We ran rev-vdW-DF2 on the reaction SiH2I2* → SiH2I* + I* on Si-terminated ZrSi2(021) (axes c < a < b) and found that its length of the breaking I-Si bond in the transition state is 2.57 Å, its rigid-slab imaginary frequency at the first-order saddle point, given as a positive number is 1 1/cm, its net Bader charge of the adsorbate at the transition state is -0.26 e and its zero-point energy contribution to the forward activation barrier is -0.03 eV.

When the reaction SiI4* → SiI3* + I* on Si-terminated TiSi(210) (axes b < c < a) is calculated with rev-vdW-DF2 (remark: it probably has a faster way to split), the length of the breaking I-Si bond in the transition state is 3.56 Å, the rigid-slab imaginary frequency at the first-order saddle point, given as a positive number is 32 1/cm, the net Bader charge of the adsorbate at the transition state is -1.26 e and the zero-point energy contribution to the forward activation barrier is 0.00 eV.